Formula	Case	Functional	Remark	Electronic contribution to the vertical polarizability per unit area over ε_0 (field derivative of the potential step) [Å]
a 4-layer stack of WS2 in AbA BcB AbA BcB stacking	sites lettered from the bottom, anions in capitals, in an applied vertical field D/ε0, positive upward, atoms held fixed	rev-vdW-DF2	not checked against measurements	20.80
AP-stacked MoS$_2$/WS$_2$ vdW heterobilayer (bottom → top, AbA CbC)	bottom-to-top site notation, anions capitalized, strained to a shared in-plane lattice, under an external field D/ε0 along the layer normal, positive from bottom to top, ions frozen	rev-vdW-DF2	not checked against measurements	10.41
a parallel bilayer of H-MoTe2 in AbA BcB stacking	sites lettered from the bottom, anions in capitals, in an applied vertical field D/ε0, positive upward, atoms held fixed	HSE06 on r2SCAN+rVV10 geometries	not checked against measurements	12.48
4-layer-thick MoSe$_2$ sheet with an AbA-BcB-CaC-AbA stacking arrangement	bottom-up stacking notation, uppercase anions, clamped-ion calculation in an external out-of-plane field D/ε0 (up is positive)	HSE06 on r2SCAN+rVV10 geometries	not checked against measurements	22.15
a 4-layer stack of WSe2 in AbA BcB CaC AbA stacking	sites lettered from the bottom, anions in capitals, in an applied vertical field D/ε0, positive upward, atoms held fixed	HSE06 on r2SCAN+rVV10 geometries	not checked against measurements	22.02
antiparallel-stacked SnS$_2$ bilayer in the AbC AcB configuration	bottom-up stacking notation, uppercase anions, clamped-ion calculation in an external out-of-plane field D/ε0 (up is positive)	HSE06 on r2SCAN+rVV10 geometries	not checked against measurements	9.41
antiparallel-stacked SnSe$_2$ bilayer in the AbC AcB configuration	bottom-up stacking notation, uppercase anions, clamped-ion calculation in an external out-of-plane field D/ε0 (up is positive)	DFT-LDA	not checked against measurements	10.82
3-layer stack of BN in Ab Bc Ab stacking	bottom-up stacking notation, uppercase anions, clamped-ion calculation in an external out-of-plane field D/ε0 (up is positive)	r2SCAN+rVV10	not checked against measurements	6.17